Calculated properties

Task: estimate the DD-r²SCANH result for Se substituting for Ga in zinc-blende GaP [F-43m] (1 in 16).
Answer: computed gap between filled and empty levels 0.823 eV, net spin moment of the cell 1 μB and largest spin moment on one atom 0.336 μB

Q: What does HSE06 give for a Co-on-Cu substitution in MoCuO4-III [P-1] (substitution level 1/4) (remark: not the ground state)?
A: The computed gap between filled and empty levels is 2.135 eV, the net spin moment of the cell is 6 μB and the largest spin moment on one atom is 2.647 μB.

Q: What does rVV10 give for a Cr-on-Te substitution (site 3 of 3) in alpha-As2Te3 [C2/m] (substitution level 1/18) (remark: doubtful: the moment doesn't fit the electron count, so bands are partly filled on this k-mesh)?
A: The computed gap between filled and empty levels is 0.000 eV.

Task: estimate the LDA result for AgSbO3 [C2/m].
Answer: computed gap between filled and empty levels 0.113 eV

Q: What does TM give for a neutral O vacancy (site 2 of 8) in Cd3Ga2HfO8 [Cm] (28-atom cell)?
A: The computed gap between filled and empty levels is 0.316 eV.

Task: estimate the HSE06 result for CoAgF4 [P2/m].
Answer: computed gap between filled and empty levels 1.911 eV and largest spin moment on one atom 3.230 μB

Task: estimate the HSE06 result for a Mo-on-Nb substitution (site 1 of 6) in Nb4AsP3 [Pmm2] (substitution level 1/16).
Answer: computed gap between filled and empty levels 0.000 eV

Task: estimate the LDA result for a neutral Cu vacancy in CaScCuS2Te [Cmcm] (36-atom cell).
Answer: computed gap between filled and empty levels 0.000 eV

Task: estimate the HSE06 result for a P-on-C substitution (next to 1 H) in ZnC4H2O4 [C2/c] (with 12.5% phosphorus).
Answer: computed gap between filled and empty levels 1.927 eV, net spin moment of the cell 1 μB and largest spin moment on one atom 0.159 μB

Q: What does HSE06 give for Hf substituting for Sc (site 1 of 4) in Sc4In3AlN8 [R3m] (8.33% Hf)?
A: The computed gap between filled and empty levels is 0.000 eV.

Task: estimate the HSE06 result for neutral In on the As site (site 2 of 3) in Al4InAs3Sb2 [Cm] (30-atom host supercell).
Answer: computed gap between filled and empty levels 0.000 eV

Q: What does optB88-vdW give for Pb substituting for Al (site 3 of 3) in Al4CO4 [Cmc21] (12.5% Pb)?
A: The computed gap between filled and empty levels is 0.408 eV.

Task: estimate the LDA result for a Hg-on-Cu substitution in Cu2BaGeSe4 [P3121] (substitution level 1/6).
Answer: computed gap between filled and empty levels 0.000 eV

Q: What does HSE06 give for a Sn-on-As substitution in In4NP2As [Pm] (substitution level 1/4)?
A: The computed gap between filled and empty levels is 0.000 eV.

Task: estimate the PBEsol result for an As-on-Bi substitution in Bi2MgO6 [P42/mnm] (with 6.25% arsenic).
Answer: computed gap between filled and empty levels 0.000 eV

Task: estimate the LDA result for a Mn-on-Ga substitution in hexagonal GaTe [P63/mmc] (substitution level 1/16).
Answer: computed gap between filled and empty levels 0.000 eV

Q: What does rev-vdW-DF2 give for Nb substituting for Mo in MoWS2Te2 [P-6m2] (1 in 4)?
A: The computed gap between filled and empty levels is 0.000 eV.

Q: What does HSE06+D3(BJ) give for a Bi-on-Te substitution (site 7 of 8) in Sb6SeTe8 [P3m1] (substitution level 1/32)?
A: The computed gap between filled and empty levels is 0.000 eV.

Q: What does PBEsol give for a S-on-Te substitution (site 2 of 5) in Hg7Se2Te5 [P1] (substitution level 1/10)?
A: The computed gap between filled and empty levels is 0.000 eV.

Q: What does MS1 give for BiIrSb [P-1]?
A: The computed gap between filled and empty levels is 0.072 eV.

Task: estimate the HISS result for a neutral F monovacancy in VMnP2O8F2 [P-1] (28-atom host supercell).
Answer: computed gap between filled and empty levels 2.197 eV, net spin moment of the cell 9 μB and largest spin moment on one atom 3.510 μB

Task: estimate the PBEsol+D3(BJ) result for S substituting for Sb in InAl3P2Sb2 [Cmm2] (25% S).
Answer: computed gap between filled and empty levels 0.000 eV

Q: What does DD-RSH-CAM give for Sb substituting for Si (site 4 of 4) in SiO2 [C2] (25% Sb)?
A: The computed gap between filled and empty levels is 5.258 eV, the net spin moment of the cell is 1 μB and the largest spin moment on one atom is 0.263 μB.

Task: estimate the DSH result for a Cs-on-Rb substitution (10-fold site) in CoRb5TeO2 [P4/mmm] (substitution level 1/20).
Answer: computed gap between filled and empty levels 1.542 eV, net spin moment of the cell 8 μB and largest spin moment on one atom 2.335 μB